[HISS] orthorhombic ordered KNa0.5Li0.5ZnS2 (C222): theoretical band gap E_g = 3.73 eV
[DFT-PBEsol] monoclinic PtCoSi2 (P2_1): theoretical band gap E_g = 0.00 eV
[hybrid DFT (HSE06)] cubic NaCdP (F-43m): theoretical band gap E_g = 0.86 eV
[DFT (r2SCAN)] YRuIrSi2 (I-4m2): theoretical band gap E_g = 0.00 eV
[DD-RSH-CAM] tetragonal lanthanum tantalate (I4_1/amd): theoretical band gap E_g = 7.68 eV
[RS-DDH] orthorhombic InGaO3 (Cmc2_1): theoretical band gap E_g = 4.05 eV [expt.: InGaO3 (β-Ga2O3 type, C2/m): band gap = 3.3 eV (approximate)]
[HISS] trigonal Ga3Al2BP6 (P3m1): theoretical band gap E_g = 1.99 eV
[LAK] TaPO5 (P4/nmm): theoretical band gap E_g = 4.59 eV